* Si hopping along Si⁰-Si²⁺-O at a Si(001)/SiO2 interface, model A (entry 3: Si-Si 2.40 Å, Si-O-Si 126°) at +3.2% strain: r2SCAN (CP2K, relaxed) energy change in the hop 0.06 eV